Relaxed structures from a DFT study of Cl on S's site at the Zn core of the 30° Shockley partial in ZnS (F-43m)

They can include metastable forms and reference structures, such as a clean host or a free molecule. Learned potentials proposed many of the starting structures, and made any amorphous part.

The defect in the dipole's cell (ClS287Zn288, net moment 1 μB), relaxed in r2SCAN:
576
Lattice="20.4859 -18.6917 0.9476 19.2474 18.6917 -1.1336 0 0 15.2456" pbc="T T T"
Zn 12.668 9.674 -0.461
Zn 25.901 9.768 -0.527
S 12.693 12.035 -0.459
S 25.898 12.075 -0.486
S 21.555 5.833 -0.369
Zn 17.109 6.577 -0.367
Zn 23.734 6.634 -0.427
S 17.102 8.921 -0.398
S 23.715 8.954 -0.442
Zn 19.303 9.706 -0.394
S 19.317 12.043 -0.372
Zn 14.912 12.788 -0.386
Zn 21.522 12.842 -0.4
Zn 21.615 3.504 -0.288
S 21.555 15.173 -0.333
Zn 17.189 15.928 -0.298
Zn 19.603 0.387 -0.104
Zn 12.992 0.33 -0.026
Zn 17.557 -2.724 0.086
Zn 24.19 -2.736 0.103
S 15.389 -3.515 0.165
S 28.741 -3.453 0.207
Zn 28.734 -5.831 0.301
S 13.265 -6.651 0.359
Zn 11.035 -2.727 0.39
Zn 8.856 -5.834 0.557
S 35.45 -3.551 0.629
S 8.841 -3.54 0.641
Zn 30.97 -2.763 0.55
Zn 4.52 -2.707 0.746
S 31.083 -0.39 0.841
S 37.783 -0.416 0.763
Zn 35.62 0.364 0.79
S 4.585 -0.374 0.853
Zn 2.427 0.41 0.92
Zn 9.139 0.309 0.965
S 35.752 2.704 0.977
Zn 31.354 3.629 1.005
Zn 4.839 3.517 1.097
S 9.326 2.677 1.221
S 31.456 5.892 1.209
Zn 7.125 6.593 1.253
Zn 27.012 6.696 1.35
S 29.237 2.859 1.367
S 11.562 5.762 1.412
S 27.011 8.997 1.369
Zn 24.813 12.87 1.432
Zn 11.575 3.373 1.462
S 18.243 5.822 1.545
S 24.853 5.851 1.474
Zn 13.766 6.543 1.491
Zn 20.433 6.606 1.536
S 13.777 8.904 1.452
S 20.415 8.938 1.51
Zn 15.985 9.678 1.504
Zn 22.609 9.736 1.469
S 16.01 12.027 1.521
S 22.613 12.061 1.498
Zn 18.221 12.812 1.537
S 16.119 2.709 1.602
S 22.736 2.718 1.625
Zn 18.302 3.485 1.626
Zn 24.894 3.531 1.555
S 18.265 15.154 1.605
Zn 20.481 15.958 1.582
S 27.209 -0.42 1.738
S 20.721 -0.399 1.816
Zn 16.312 0.376 1.812
Zn 22.885 0.392 1.789
S 14.166 -0.409 1.884
Zn 29.233 0.613 1.909
S 23.085 -15.944 2.032
S 18.683 -3.505 2
S 25.337 -3.505 2.027
Zn 20.865 -2.728 1.977
Zn 18.731 -15.171 2.058
S 18.764 -12.842 2.133
S 25.376 -12.828 2.119
Zn 20.979 -12.051 2.103
S 20.986 -9.718 2.12
Zn 23.194 -8.946 2.124
S 16.555 -6.615 2.148
S 23.179 -6.606 2.086
Zn 25.384 -5.85 2.122
Zn 18.744 -5.829 2.087
Zn 14.26 -2.725 2.067
Zn 27.538 -2.742 2.063
Zn 14.414 -12.029 2.201
S 27.623 -9.735 2.19
Zn 16.587 -8.929 2.166
S 29.851 -6.609 2.225
S 14.392 -9.729 2.254
Zn 29.839 -8.982 2.28
Zn 12.158 -5.863 2.272
S 12.125 -3.579 2.259
Zn 9.966 -8.926 2.398
S 9.955 -6.629 2.446
Zn 32.075 -5.887 2.388
S 32.12 -3.518 2.453
Zn 34.372 -2.798 2.542
S 5.582 -3.506 2.639
Zn 7.797 -2.692 2.567
S 34.534 -0.424 2.706
Zn 32.329 0.054 2.731
Zn 38.886 0.39 2.68
S 1.32 -0.393 2.817
S 7.836 -0.386 2.75
Zn 5.708 0.408 2.763
Zn 34.89 3.593 2.9
S 5.931 2.748 3.003
Cl 32.48 2.719 3.035
Zn 8.204 3.437 3.112
Zn 30.321 6.692 3.111
S 8.221 5.809 3.166
Zn 28.127 3.674 3.275
S 28.127 5.955 3.256
Zn 10.447 6.544 3.301
S 10.455 8.918 3.251
Zn 12.668 9.673 3.35
Zn 25.901 9.768 3.288
S 25.898 12.076 3.327
S 12.764 2.67 3.409
S 26.021 2.731 3.45
S 14.91 5.804 3.408
S 21.556 5.833 3.443
Zn 17.109 6.578 3.444
Zn 23.736 6.635 3.383
S 17.102 8.921 3.413
S 23.716 8.955 3.37
Zn 19.303 9.707 3.417
S 12.692 12.034 3.352
S 19.317 12.044 3.439
Zn 14.911 12.79 3.428
Zn 21.522 12.842 3.411
S 19.441 2.717 3.545
Zn 14.953 3.454 3.487
Zn 21.614 3.505 3.523
S 21.554 15.173 3.478
Zn 17.187 15.93 3.519
S 10.932 -0.538 3.696
S 17.442 -0.398 3.733
S 23.99 -0.404 3.717
Zn 19.605 0.388 3.71
Zn 26.137 0.392 3.661
Zn 12.992 0.331 3.786
Zn 22.004 -15.166 3.941
S 21.999 -3.503 3.895
Zn 17.558 -2.722 3.899
Zn 24.191 -2.735 3.914
S 19.778 -15.964 3.967
S 22.063 -12.828 4.006
Zn 24.285 -12.054 4.023
Zn 17.701 -12.034 4.046
S 24.305 -9.708 4.034
Zn 19.888 -8.935 4.027
S 19.861 -6.608 3.996
S 26.527 -6.592 4.039
Zn 22.058 -5.836 3.986
S 15.39 -3.513 3.977
S 28.756 -3.435 4.007
S 15.477 -12.827 4.114
S 17.685 -9.718 4.07
Zn 26.523 -8.952 4.087
Zn 15.441 -5.826 4.056
Zn 28.737 -5.817 4.11
Zn 13.288 -8.945 4.169
S 13.267 -6.647 4.17
Zn 11.035 -2.727 4.202
S 11.082 -9.703 4.29
Zn 8.856 -5.833 4.369
Zn 30.998 -2.796 4.374
S 8.84 -3.539 4.453
S 35.448 -3.549 4.453
Zn 29.232 0.605 4.534
Zn 4.52 -2.707 4.558
S 37.782 -0.415 4.58
S 4.585 -0.374 4.664
S 31.278 -0.437 4.712
Zn 2.427 0.41 4.732
Zn 35.616 0.365 4.652
Zn 9.139 0.309 4.776
S 35.74 2.705 4.816
Zn 4.838 3.517 4.908
S 9.326 2.677 5.032
S 31.453 5.931 5.003
Zn 7.124 6.593 5.064
S 29.231 2.844 5.152
Zn 31.336 3.685 5.157
S 11.561 5.762 5.224
Zn 27.012 6.7 5.181
S 27.011 9 5.187
Zn 24.813 12.87 5.244
Zn 11.574 3.373 5.273
Zn 24.896 3.532 5.34
S 24.853 5.853 5.286
Zn 13.766 6.543 5.303
Zn 20.433 6.607 5.346
S 13.777 8.903 5.263
S 20.415 8.939 5.321
Zn 15.984 9.677 5.316
Zn 22.609 9.736 5.281
S 16.01 12.026 5.334
S 22.613 12.061 5.309
Zn 18.22 12.812 5.349
S 16.119 2.71 5.414
S 22.738 2.721 5.436
Zn 18.302 3.487 5.437
S 18.243 5.823 5.357
S 18.265 15.153 5.418
Zn 20.481 15.957 5.394
S 20.724 -0.397 5.632
S 27.378 -0.355 5.565
Zn 16.312 0.377 5.624
Zn 22.886 0.395 5.609
S 14.166 -0.409 5.695
S 23.084 -15.944 5.842
S 18.686 -3.502 5.812
S 25.365 -3.48 5.833
Zn 20.868 -2.726 5.789
Zn 18.724 -15.172 5.886
S 18.764 -12.842 5.945
S 25.375 -12.827 5.93
Zn 20.979 -12.048 5.916
S 20.99 -9.714 5.932
Zn 23.199 -8.938 5.936
S 23.19 -6.596 5.897
Zn 18.746 -5.827 5.9
Zn 25.396 -5.831 5.931
Zn 14.26 -2.724 5.879
Zn 27.565 -2.694 5.86
S 27.622 -9.735 6.001
Zn 16.591 -8.925 5.983
S 16.557 -6.611 5.96
S 29.849 -6.61 6.034
Zn 14.425 -12.023 6.051
S 14.396 -9.724 6.066
Zn 29.837 -8.983 6.09
Zn 12.159 -5.862 6.084
S 12.125 -3.578 6.071
Zn 9.966 -8.925 6.211
Zn 32.076 -5.901 6.206
S 9.955 -6.627 6.258
S 32.121 -3.542 6.28
Zn 34.355 -2.783 6.365
Zn 7.796 -2.692 6.379
S 5.581 -3.506 6.45
S 34.513 -0.431 6.546
Zn 38.888 0.387 6.498
S 1.323 -0.394 6.63
S 7.835 -0.386 6.562
Zn 5.707 0.408 6.575
Zn 32.374 0.406 6.612
Zn 34.709 3.541 6.741
S 5.931 2.748 6.814
S 32.507 2.727 6.852
Zn 8.204 3.437 6.923
Zn 30.335 6.698 6.942
S 8.22 5.809 6.977
Zn 28.117 3.621 7.066
S 28.143 5.917 7.063
Zn 10.447 6.544 7.112
S 10.454 8.918 7.062
Zn 25.901 9.77 7.104
S 25.898 12.076 7.14
S 12.764 2.67 7.22
S 14.91 5.804 7.22
Zn 23.734 6.634 7.194
S 17.101 8.921 7.224
S 23.716 8.955 7.181
Zn 12.669 9.669 7.164
Zn 19.302 9.707 7.229
S 12.694 12.028 7.169
Zn 14.911 12.79 7.241
Zn 21.522 12.842 7.223
S 26.004 2.744 7.261
Zn 14.952 3.454 7.298
Zn 21.615 3.507 7.331
S 21.555 5.835 7.254
Zn 17.108 6.578 7.256
S 19.317 12.043 7.251
S 21.555 15.173 7.29
Zn 17.184 15.929 7.332
Zn 26.18 0.43 7.424
S 19.441 2.718 7.356
S 10.931 -0.538 7.507
S 17.442 -0.397 7.545
S 24.036 -0.396 7.518
Zn 19.604 0.39 7.523
Zn 12.991 0.331 7.597
S 22.011 -3.496 7.705
Zn 17.559 -2.722 7.71
Zn 24.205 -2.732 7.717
S 19.782 -15.966 7.782
Zn 22.005 -15.166 7.753
S 22.064 -12.828 7.818
Zn 24.285 -12.053 7.835
S 24.305 -9.707 7.845
Zn 19.889 -8.934 7.839
S 19.866 -6.605 7.807
S 26.527 -6.59 7.849
Zn 22.063 -5.832 7.795
S 15.39 -3.512 7.789
S 28.75 -3.437 7.817
S 15.489 -12.841 7.935
Zn 17.696 -12.042 7.863
S 17.688 -9.721 7.882
Zn 26.522 -8.95 7.898
Zn 15.441 -5.825 7.869
Zn 28.737 -5.82 7.919
Zn 13.289 -8.945 7.985
S 13.267 -6.647 7.982
Zn 11.035 -2.727 8.013
S 11.081 -9.701 8.105
Zn 8.856 -5.833 8.182
Zn 30.984 -2.787 8.173
S 35.447 -3.552 8.265
S 8.84 -3.539 8.264
Zn 4.52 -2.707 8.37
S 37.786 -0.418 8.398
S 4.585 -0.374 8.476
S 31.196 -0.411 8.476
Zn 2.427 0.41 8.545
Zn 35.624 0.375 8.46
Zn 9.138 0.309 8.587
S 35.755 2.709 8.624
Zn 4.839 3.518 8.719
S 9.326 2.677 8.844
Zn 31.464 3.598 8.778
S 31.449 5.893 8.817
Zn 29.25 0.62 8.889
Zn 7.125 6.594 8.875
S 29.257 2.866 8.967
S 11.561 5.762 9.035
Zn 27.022 6.684 8.981
S 27.014 8.987 8.996
Zn 11.574 3.373 9.084
S 24.855 5.855 9.097
Zn 13.766 6.542 9.115
S 13.778 8.902 9.077
S 20.414 8.939 9.133
Zn 15.985 9.677 9.128
Zn 22.608 9.736 9.092
S 16.01 12.025 9.146
S 22.613 12.061 9.121
Zn 24.813 12.871 9.057
S 16.118 2.709 9.225
S 22.736 2.72 9.246
Zn 18.301 3.487 9.248
Zn 24.888 3.538 9.161
S 18.242 5.823 9.168
Zn 20.432 6.607 9.158
Zn 18.22 12.811 9.161
S 18.265 15.152 9.23
Zn 20.48 15.957 9.206
S 20.734 -0.396 9.437
S 27.318 -0.387 9.395
Zn 16.309 0.377 9.435
Zn 22.9 0.394 9.404
S 14.165 -0.409 9.506
S 18.689 -3.502 9.622
S 25.359 -3.486 9.648
Zn 20.872 -2.726 9.598
S 23.085 -15.944 9.654
Zn 18.717 -15.171 9.696
S 25.376 -12.827 9.741
Zn 20.98 -12.048 9.728
S 20.99 -9.714 9.744
Zn 23.198 -8.939 9.748
S 23.188 -6.597 9.709
Zn 18.746 -5.828 9.71
Zn 25.393 -5.838 9.744
Zn 14.259 -2.725 9.69
Zn 27.567 -2.747 9.686
S 18.769 -12.841 9.759
S 27.622 -9.734 9.812
Zn 16.588 -8.93 9.793
S 16.558 -6.614 9.771
S 29.848 -6.609 9.845
Zn 14.409 -12.033 9.852
S 14.394 -9.729 9.878
Zn 29.838 -8.982 9.901
Zn 12.158 -5.863 9.896
S 12.124 -3.579 9.882
Zn 9.967 -8.928 10.028
Zn 32.073 -5.891 10.015
S 9.955 -6.63 10.071
S 32.112 -3.527 10.084
Zn 34.351 -2.781 10.17
Zn 7.797 -2.692 10.191
S 5.582 -3.506 10.262
S 34.484 -0.429 10.343
Zn 38.888 0.389 10.311
S 1.322 -0.394 10.443
S 7.836 -0.387 10.373
Zn 5.709 0.408 10.386
Zn 32.347 0.412 10.403
Zn 34.699 3.522 10.538
S 5.932 2.748 10.625
S 32.489 2.727 10.655
Zn 8.204 3.437 10.735
Zn 30.346 6.675 10.743
S 8.221 5.809 10.788
Zn 28.12 3.627 10.891
S 28.145 5.916 10.876
Zn 10.448 6.544 10.923
S 10.455 8.918 10.872
Zn 25.903 9.764 10.911
S 12.764 2.67 11.032
S 14.91 5.803 11.032
Zn 23.734 6.636 11.005
S 17.102 8.92 11.036
S 23.715 8.956 10.992
Zn 12.667 9.674 10.974
Zn 19.303 9.706 11.04
S 12.691 12.034 10.978
S 25.898 12.072 10.95
Zn 21.522 12.842 11.034
S 26.007 2.743 11.074
Zn 14.952 3.453 11.11
Zn 21.611 3.507 11.143
S 21.555 5.834 11.065
Zn 17.108 6.577 11.068
S 19.318 12.042 11.062
Zn 14.909 12.792 11.05
S 21.556 15.172 11.1
Zn 17.181 15.93 11.141
S 19.439 2.717 11.165
S 10.931 -0.539 11.32
S 24.016 -0.402 11.33
Zn 19.604 0.388 11.326
Zn 26.148 0.434 11.273
S 17.442 -0.398 11.353
Zn 12.991 0.33 11.409
S 22.006 -3.499 11.517
Zn 17.558 -2.723 11.52
Zn 24.199 -2.738 11.534
S 19.785 -15.965 11.592
Zn 22.005 -15.166 11.564
S 22.066 -12.828 11.63
Zn 24.286 -12.054 11.646
S 19.863 -6.608 11.618
Zn 22.06 -5.835 11.608
S 15.39 -3.514 11.599
S 28.748 -3.445 11.639
S 15.482 -12.851 11.74
Zn 17.686 -12.048 11.67
S 17.685 -9.725 11.693
S 24.304 -9.708 11.657
Zn 26.522 -8.953 11.709
Zn 19.885 -8.937 11.65
S 26.525 -6.593 11.662
Zn 15.44 -5.828 11.679
Zn 28.737 -5.83 11.734
Zn 13.286 -8.949 11.793
S 13.265 -6.65 11.793
Zn 11.035 -2.728 11.825
S 11.082 -9.716 11.916
Zn 8.856 -5.835 11.994
Zn 30.983 -2.784 11.986
S 8.84 -3.541 12.076
S 35.442 -3.55 12.073
Zn 4.521 -2.707 12.18
S 37.769 -0.416 12.205
S 4.588 -0.374 12.287
S 31.173 -0.407 12.286
Zn 35.601 0.374 12.256
Zn 9.139 0.309 12.399
Zn 2.43 0.41 12.354
S 35.749 2.707 12.433
Zn 4.841 3.517 12.531
Zn 31.461 3.59 12.569
S 31.449 5.886 12.635
S 9.326 2.677 12.655
Zn 7.125 6.592 12.686
Zn 29.238 0.619 12.787
S 29.253 2.866 12.792
S 11.561 5.762 12.847
Zn 27.023 6.683 12.794
S 27.014 8.987 12.806
Zn 11.574 3.373 12.896
S 24.854 5.856 12.908
Zn 13.766 6.543 12.926
S 13.777 8.903 12.887
S 20.414 8.938 12.945
Zn 15.985 9.676 12.938
Zn 22.608 9.736 12.904
S 22.613 12.061 12.932
Zn 24.813 12.87 12.866
S 16.119 2.708 13.036
Zn 24.884 3.54 12.977
S 18.242 5.822 12.979
Zn 20.432 6.606 12.969
S 16.011 12.025 12.954
Zn 18.221 12.811 12.971
S 18.267 15.152 13.036
Zn 20.482 15.957 13.015
S 22.732 2.719 13.055
Zn 18.302 3.485 13.06
S 20.719 -0.4 13.245
S 27.296 -0.396 13.206
Zn 16.311 0.375 13.245
Zn 22.879 0.394 13.216
S 14.166 -0.41 13.317
S 18.684 -3.505 13.433
Zn 20.866 -2.729 13.41
S 23.088 -15.945 13.465
Zn 18.713 -15.172 13.501
Zn 20.977 -12.05 13.538
S 23.184 -6.601 13.521
Zn 18.743 -5.83 13.521
S 25.35 -3.491 13.462
Zn 27.558 -2.754 13.508
Zn 14.259 -2.726 13.501
S 18.766 -12.843 13.567
S 25.377 -12.828 13.552
Zn 14.406 -12.036 13.649
S 20.988 -9.716 13.555
S 27.623 -9.737 13.624
Zn 16.585 -8.932 13.602
Zn 23.196 -8.942 13.559
S 16.555 -6.616 13.582
Zn 25.39 -5.843 13.557
S 14.392 -9.732 13.688
Zn 29.838 -8.985 13.713
S 29.848 -6.613 13.659
Zn 12.158 -5.865 13.706
S 12.124 -3.581 13.693
Zn 9.969 -8.933 13.834
Zn 32.071 -5.888 13.826
S 9.955 -6.634 13.882
S 32.105 -3.523 13.898
Zn 34.345 -2.783 13.978
Zn 7.797 -2.692 14.002
S 5.582 -3.506 14.073
S 34.467 -0.428 14.15
Zn 38.89 0.387 14.109
S 7.837 -0.386 14.185
Zn 5.709 0.408 14.198
Zn 32.319 0.392 14.234
S 1.323 -0.394 14.251
Zn 34.696 3.535 14.332
S 5.932 2.748 14.438
S 32.492 2.718 14.468
Zn 8.204 3.437 14.547
S 8.221 5.809 14.6
Zn 30.341 6.679 14.551
Zn 28.113 3.618 14.718
S 28.143 5.914 14.69
Zn 10.448 6.544 14.736
S 10.455 8.919 14.685
S 12.764 2.67 14.843
S 14.91 5.803 14.843
S 25.998 2.742 14.883
Zn 14.953 3.453 14.921
S 19.441 2.716 14.978
S 10.932 -0.538 15.131
S 23.992 -0.403 15.133
Zn 26.13 0.431 15.078
S 17.441 -0.399 15.166
S 21.998 -3.503 15.328
S 19.787 -15.967 15.396
Zn 22.008 -15.166 15.373
S 22.064 -12.829 15.44
S 19.86 -6.61 15.429
Zn 22.057 -5.838 15.419
S 15.483 -12.846 15.545
Zn 24.285 -12.056 15.457
Zn 17.691 -12.046 15.476
S 17.683 -9.725 15.503
S 24.303 -9.711 15.468
Zn 26.521 -8.956 15.521
Zn 19.885 -8.938 15.461
S 26.523 -6.598 15.474
Zn 15.439 -5.828 15.489
Zn 13.286 -8.949 15.601
S 11.082 -9.715 15.728
